Formula  System  Method  Remark  Result
free-standing ZrO2 slab (parent phase: monoclinic P21/c, orientation: (111), cation layers: 6)  La-doped in the first subsurface cation layer, 2 La on Zr sites and 1 oxygen vacancy per 49 Å², unpassivated  one-shot HSE06 on r2SCAN+rVV10 orbitals and geometries  not checked against measurements; the k-mesh can miss a band edge  ionisation energy I for the face near the dopant sites 7.21 eV; IP (far surface) 7.86 eV; electron affinity χ on the dopant side 2.00 eV; electron affinity (EA) at the face farther from the dopants 2.65 eV; theoretical band-gap energy (counting any surface states) 5.2 eV
a free-standing (101) film of 6 cation layers cut from tetragonal (P42/nmc) ZrO2  indexed on a 3.6 × 3.6 × 5.2 Å cell, bare, doped with 1 Hf for Zr per 45 Å² cell, dopants in the second cation layer  r2SCAN+rVV10  not checked against measurements; the k-mesh can miss a band edge  ionisation energy I for the face near the dopant sites 7.15 eV; IP (far surface) 7.14 eV; electron affinity χ on the dopant side 2.92 eV; electron affinity (EA) at the face farther from the dopants 2.91 eV; theoretical band-gap energy (counting any surface states) 4.2 eV
free-standing HfO2 slab (parent phase: monoclinic P21/c, orientation: (-111), cation layers: 6)  2 substitutional Y (Hf site, central layers) and 1 V_O per 44 Å² supercell, clean slab  one-shot HSE06 on r2SCAN+rVV10 orbitals and geometries  not checked against measurements; the k-mesh can miss a band edge  IP (surface with the higher vacuum level) 7.61 eV; depth of the valence band maximum below the lower of the two surface vacuum levels 7.08 eV; E_vac − E_CBM at the surface with the higher vacuum level 2.97 eV; electron affinity (EA) on the lower-vacuum-level side 2.44 eV; theoretical band-gap energy (counting any surface states) 4.7 eV
free-standing HfO2 slab (parent phase: tetragonal P42/nmc, orientation: (001), cation layers: 6)  indexed in a 3.6 × 3.6 × 5.2 Å basis, double-sided H2O adsorption, 2 per side per 25 Å² cell  HSE06 on r2SCAN+rVV10 geometries  not checked against measurements; the film left that phase as it relaxed, and what it became depends on the search; sensitive to the arrangement of H; the k-mesh can miss a band edge  ionization energy averaged over both surfaces 7.25 eV; EA (average of both surfaces) 1.35 eV
free-standing ZrO2 slab (parent phase: tetragonal P42/nmc, orientation: (101), cation layers: 6)  bare slab, Lu-doped in the central layers, 2 Zr replaced and 1 O removed per 45 Å² cell, indexed to a 3.6 × 3.6 × 5.2 Å cell  one-shot HSE06 on r2SCAN+rVV10 orbitals and geometries  not checked against measurements; the doped film is only metastable; the k-mesh can miss a band edge; 4f levels left out  ionization energy averaged over both surfaces 7.88 eV; EA (average of both surfaces) 2.33 eV; theoretical band-gap energy (counting any surface states) 5.5 eV
isolated (0001)-oriented La2O3 film with 4 cation layers, taken from the hexagonal P-3m1 structure  clean surfaces, biaxial strain ε = -2%, indices of the 3.9 × 3.9 × 6.1 Å bulk cell  r2SCAN+rVV10  not checked against measurements; the k-mesh can miss a band edge  ionization energy averaged over both surfaces 6.06 eV; EA (average of both surfaces) 1.55 eV; theoretical band-gap energy (counting any surface states) 4.5 eV
unsupported (001) nanosheet comprising 6 cationic layers of orthorhombic Pca21-Hf0.5Zr0.5O2  c as polar axis, alternating Hf and Zr planes, 1×2 cell, positive face terminated by 2 OH⁻ and negative face by 2 H⁺, 1 Zn for Hf with 1 O vacancy per cell of 53 Å², dopants in the outermost cation layer on the positive side  one-shot HSE06 on r2SCAN+rVV10 orbitals and geometries  not checked against measurements; the doped film is only metastable; sensitive to the arrangement of H; the k-mesh can miss a band edge  ionization potential E_vac − E_VBM at the positively polarized surface 7.58 eV; ionization potential of the negatively polarized surface 6.57 eV; electron affinity E_vac − EC on the side with positive bound polarization charge 2.45 eV; electron affinity (EA) on the face with negative polarisation charge 1.44 eV; theoretical band-gap energy (counting any surface states) 5.1 eV
a free-standing (001) film of 6 cation layers cut from monoclinic (P21/c) HfO2  2×1 cell, bare, doped with 1 Ce for Hf per 53 Å² cell, dopants in the middle layers  one-shot HSE06 on r2SCAN+rVV10 orbitals and geometries  not checked against measurements; the k-mesh can miss a band edge  ionization energy averaged over both surfaces 8.18 eV; EA (average of both surfaces) 3.51 eV; theoretical band-gap energy (counting any surface states) 4.7 eV
unsupported (001) nanosheet comprising 6 cationic layers of orthorhombic Pca21-Hf0.5Zr0.5O2  polarization parallel to c, Hf and Zr on alternate planes, 1×2 cell, 2 × (OH⁻ added at the polarization's positive face, H⁺ added at its negative face), 2 In substituting Hf and 1 O vacancy per 53 Å² cell, dopants in the middle layers of the film  one-shot HSE06 on r2SCAN+rVV10 orbitals and geometries  not checked against measurements; sensitive to the arrangement of H; the k-mesh can miss a band edge  ionization potential E_vac − E_VBM at the positively polarized surface 7.55 eV; ionization potential of the negatively polarized surface 7.85 eV; electron affinity E_vac − EC on the side with positive bound polarization charge 2.24 eV; electron affinity (EA) on the face with negative polarisation charge 2.54 eV; theoretical band-gap energy (counting any surface states) 5.3 eV
a free-standing (100) film of 6 cation layers cut from polar orthorhombic (Pca21) ZrO2  polar axis c, 1×2 cell, bare, doped with 1 Ca for Zr and 1 O vacancy per 51 Å² cell, dopants in the second cation layer  r2SCAN+rVV10  not checked against measurements; the k-mesh can miss a band edge  ionisation energy I for the face near the dopant sites 8.11 eV; IP (far surface) 7.58 eV; electron affinity χ on the dopant side 4.12 eV; electron affinity (EA) at the face farther from the dopants 3.59 eV; theoretical band-gap energy (counting any surface states) 4.0 eV
free-standing Hf0.5Zr0.5O2 slab (parent phase: tetragonal P42/nmc, orientation: (101), cation layers: 6)  indexed on a 3.6 × 3.6 × 5.2 Å cell, Hf and Zr in alternate planes, with 2 H2O taken up on each face, doped with 1 Ge for Hf per 45 Å² cell, dopants in the second cation layer at the face with the higher vacuum level before doping  r2SCAN+rVV10  not checked against measurements; sensitive to the arrangement of H; the k-mesh can miss a band edge  ionization energy of the face with the higher pre-doping vacuum level 7.08 eV; surface ionization energy, face with the lower undoped-film vacuum level 6.83 eV; electron affinity at the face with the higher pre-doping vacuum level 2.43 eV; electron affinity at the face with the lower pre-doping vacuum level 2.18 eV; theoretical band-gap energy (counting any surface states) 4.7 eV
a free-standing (110) film of 6 cation layers cut from rutile (P42/mnm) TiO2  2×1 cell, bare, doped with 1 Y for Ti and 1 interstitial H per 38 Å² cell, dopants in the middle layers  one-shot HSE06 on r2SCAN+rVV10 orbitals and geometries  not checked against measurements; the k-mesh can miss a band edge  IP (surface with the higher vacuum level) 8.41 eV; depth of the valence band maximum below the lower of the two surface vacuum levels 7.97 eV
a free-standing (011) film of 8 cation layers cut from polar orthorhombic (Pca21) ZrO2  polar axis c, with 1 × (3 O replaced by 2 N) on each face per 38 Å² cell  HSE06 on r2SCAN+rVV10 geometries  this method missed its lab check; the k-mesh can miss a band edge  bulk-referenced ionization potential of the positively polarized surface 7.04 eV
unsupported (0001) nanosheet of 7 cation layers taken from the wurtzite polymorph of ZnO (P6_3mc)  2×2 lateral cell, 2 adsorbed OH⁻ on the positive polar face and 2 H⁺ on the negative one, 1 Ca on Zn sites per 36 Å² in the first cation layer of the positive face  r2SCAN+rVV10  not checked against measurements; sensitive to the arrangement of H; the k-mesh can miss a band edge  ionization potential E_vac − E_VBM at the positively polarized surface 4.71 eV; ionization potential of the negatively polarized surface 4.71 eV; electron affinity E_vac − EC on the side with positive bound polarization charge 3.41 eV; electron affinity (EA) on the face with negative polarisation charge 3.41 eV; theoretical band-gap energy (counting any surface states) 1.3 eV
self-standing CeO2(111) film of 5 cationic layers derived from the bulk Fm-3m fluorite structure  1 O replaced by 2 Cl apiece on each surface per 51 Å² cell  one-shot HSE06 on r2SCAN+rVV10 orbitals and geometries  not checked against measurements; the k-mesh can miss a band edge  ionization energy averaged over both surfaces 8.15 eV
unsupported 6-cation-layer slab model of the rutile (P42/mnm) SnO2 (110) surface  2 × 1 lateral supercell, no passivation, Ga_Sn ×2 and V_O ×1 per 43 Å² cell, dopants in the mid-slab layers  r2SCAN+rVV10  not checked against measurements; the k-mesh can miss a band edge  IP (surface with the higher vacuum level) 7.77 eV; depth of the valence band maximum below the lower of the two surface vacuum levels 7.72 eV; E_vac − E_CBM at the surface with the higher vacuum level 6.52 eV; electron affinity (EA) on the lower-vacuum-level side 6.47 eV; theoretical band-gap energy (counting any surface states) 1.2 eV